First-principles data

[HSE06] an O vacancy with added H near the interface of amorphous SiO2 on amorphous InGaZnO4, 6.4 Å into the amorphous InGaZnO4 from interface 1 (remark: one site in one model; the defect moves or rebonds away from this site; a lower structure may be missing; the passivant doesn't stay bonded at the defect; includes a wider rearrangement of the stack; an unsure charge correction; its depth differs with its charge; not checked against measurements): binding energy (positive if bound) relative to interstitial H 6.0 Å into the amorphous InGaZnO4, Fermi level at the VBM of amorphous InGaZnO4 = -0.24 eV, EB, positive when bound, relative to interstitial H 6.0 Å deep in amorphous InGaZnO4, EF at the centre of the amorphous InGaZnO4 gap = -0.24 eV, H binding energy relative to interstitial H 6.0 Å into a-InGaZnO4, positive if bound, EF at the CBM of a-InGaZnO4 = -0.24 eV